Formula	System	Theory	Remark	Net Rh growth per cycle (100 °C) [atoms/nm²]
rhodium thermal ALD on Rh(111), precursor RhF6, second reactant NH3, third reactant H2	doses: 10 Pa for 2 s then 100 Pa for 10 s then 100 Pa for 10 s, with 5 s purges	a mean-field microkinetic model on rev-vdW-DF2 (worse than guessing on published processes)	this model missed its lab check; saturation is unsure, as dense layers rebuild the surface; by-products leave only because the model's crowding weakens their binding; self-limited growth; the outcome rests on a by-product's vapour pressure, which is very unsure	3.9